Crystal & Symmetry & Functional & Energy of formation [eV per atom] & measured \\
\hline
Cu₃As₂ & R32 & r²SCAN+rVV10 & 0.05 & - \\
NaCdAs & P6₃mc & r²SCAN+rVV10 & -0.48 & - \\
La₂NiMnO₆ & R32 & r²SCAN+U & -2.81 & - \\
YFe₃Co₂ & P6/mmm & r²SCAN+rVV10 & -0.08 & - \\
TlGeSe & R3̄m & r²SCAN+rVV10 & -0.13 & - \\
marcasite LiO2 & Pnnm & r2SCAN meta-GGA & -0.99 & - \\
Ni₄SiB & P4/nbm & r2SCAN meta-GGA & -0.32 & - \\
Na₂O & Fm3̄m & r2SCAN meta-GGA & -1.36 & formation enthalpy = -414.22 kJ/mol (298.15 K) \\
MnCo4Ru2B5 & P-3m1 & r2SCAN meta-GGA & -0.03 & - \\
MgSc2ZrO6 & R3 & r2SCAN meta-GGA & -3.60 & - \\
Cu4ZrO4 & P1 & r2SCAN meta-GGA & -1.52 & - \\
B₂O₃-II & - & r²SCAN0 & -2.60 & B2O3 (phase not stated): formation enthalpy = -1271.9 kJ/mol, or -2.6365 eV/atom (single crystal, 298.15 K, fluorine combustion calorimetry) \\